DFT-r2SCAN predicts that a Zn atom (bonded to 4 O at 1.91 to 2.05 Å) (the higher in coupling of 2 such) in non-crystalline In-Zn oxide of metal composition In:Zn = 1:5 (pristine, quenched model 4) (remark: such values missed their lab check; a learned potential made the glass) has a ⁶⁷Zn quadrupole coupling constant (C_Q) of 23.1 MHz and an electric field gradient asymmetry parameter of 0.75.

HSE06 on r2SCAN geometries gives a Zn atom (bonded to 4 O at 1.93 to 2.10 Å) in non-crystalline Ga-Zn oxide of metal composition Ga:Zn = 1:5 (pristine, quenched model 4) (remark: such values missed their lab check; a learned potential made the glass) a ⁶⁷Zn quadrupole coupling constant (C_Q) of 11.8 MHz.

DFT-r2SCAN predicts that a Zn atom (bonded to 4 O at 1.96 to 1.99 Å) in amorphous In-Zn oxide (In:Zn = 1:2) (defect-free, quenched sample 5) (remark: such values missed their lab check; a learned potential made the glass) has a ⁶⁷Zn quadrupole coupling constant (C_Q) of 13.3 MHz and an electric field gradient asymmetry parameter of 0.53.

HSE06 on r2SCAN geometries gives a Zn atom (bonded to 4 O; to 5 O without the defect; 3.87 Å from the defect) at interstitial H (charge -1; as a hydroxyl; nearest metals Zn at 2.3 Å, Zn at 2.4 Å, Zn at 2.6 Å, Zn at 2.7 Å and Ga at 3.0 Å) in non-crystalline Ga-Zn oxide of metal composition Ga:Zn = 1:2 (remark: such values missed their lab check; a learned potential made the glass; metals trap two of the electrons, and in HSE06 such forms are almost never as stable as charge +1; includes a lasting rearrangement of the glass) a ⁶⁷Zn quadrupole coupling constant (C_Q) of 33.3 MHz.